Simulation summary

CdSbO₂F [P2₁/m, No. 11] was studied in SevenNet-0+D3(BJ) (machine-learned potential), where its V/N equals 16 Å³ per atom. Rhenium at the tungsten position (ReW) (site 2 of 2) in TaW₃Mo₄ intermetallic [Pmmm, No. 47] (sublattice concentration 1/12) was studied in r2SCAN, where its unit-cell edge length a equals 3.169 Å, its b-axis length equals 4.486 Å, its lattice constant c equals 8.968 Å, its doped-site bond distance d_avg, averaged over the 8 nearest neighbours equals 2.739 Å and its relative change in volume per atom equals -0.205 %. Within PET-MAD-S 1.6 (machine-learned potential), sodium mercury fluoride (NaHgF₃) [R3c, No. 161] is found to have a modulus of rigidity (Hill average) of 13.22 GPa, a Young's modulus E in the Hill approximation of 35.86 GPa, a C11 of 75.62 GPa, a C12 of 48.53 GPa, a C13 of 32.31 GPa and a C33 of 38.22 GPa. A neutral potassium vacancy defect (VK) in potassium silver selenide (KAgSe) [P4/nmm, No. 129] (24 atoms per supercell) was studied in HSE06, where its calculated largest spacing between adjacent energy levels near the Fermi level equals 1.433 eV and its calculated E_gap (HOMO-LUMO) equals 0.000 eV. Within PBEsol, a (1 1 0)-oriented surface of iridium cobalt germanide (IrCoGe₂) [P4/mmm, No. 123] (6.2 Å slab) is found to have a ⟨d_NN⟩ of 2.489 Å, a slab thickness d between the centres of the outermost atoms of 4.425 Å and a min. internuclear distance of 2.359 Å. Within MS-B86bl, TaNbC [P3m1] (remark: doubtful) is found to have an average Fermi velocity of 3.515 10⁵ m/s. Within HSE12s, the GaAl₃BAs₅(1 0 0) surface [Imm2, No. 44] (3.9 Å slab) is found to have a calculated band gap E_g of 2.1 eV. hafnium zirconium titanium oxide (Hf₂ZrTiO₈) [P-42m, No. 111] was studied in PBEsol+DMFT, where its largest long-lived d-shell local moment in the paramagnetic state equals 0.000 Bohr magnetons and its max. d-shell μ_inst equals 1.181 Bohr magnetons. A (0001)-oriented surface of Pt₂Ga₂Al intermetallic [P-3m1, No. 164] (10.3 Å slab) was studied in PBEsol, where its density of states within about 0.2 eV of the Fermi energy equals 0.229 states/eV per atom. Within HSE12s, chlorine at the sulfur position (ClS) (site 1 of 2) in Zr₆B₂CS₃ [P-1, No. 2] (sublattice concentration 1/9) is found to have a density of states within about 0.4 eV of the Fermi energy of 0.268 states/eV per atom. ordered MoSe₁.₅Te₀.₅ [Pm, No. 6] was studied in r2SCAN+rVV10, where its density of states within about 0.2 eV of the Fermi energy equals 0.169 states/eV per atom. Within vdW-DF-C09, a neutral selenium antisite on the zirconium site (SeZr) (next to 1 S, 4 Se and 1 Te) in a sheet of Zr₃S₂Se₃Te (27 atoms per supercell) is found to have a calculated largest spacing between adjacent energy levels near the Fermi level of 0.322 eV and a calculated E_gap (HOMO-LUMO) of 0.322 eV. TlHCl₂ [P2₁/m, No. 11] was studied in PBEsol, where its harmonic average of the effective mass of holes over crystal directions equals 0.951 m0. The (010) surface of WMoSiGe3 [Cm] (6.5 Å film) was studied in PBEsol, where its density of states within about 0.2 eV of the Fermi energy equals 0.729 states/eV per atom. Gallium at the nickel position (GaNi) in niobium nickel sulfide (Nb₃NiS₆) [P6₃22, No. 182] (sublattice concentration 1/4) was studied in PBEsol, where its ΔE_sub equals 0.0 eV. A (1 0 0)-oriented surface of strontium palladium indium silicide (SrPd₂InSi) [P4/nmm, No. 129] (6.5 Å slab) was studied in r2SCAN, where its work function equals 3.7 eV.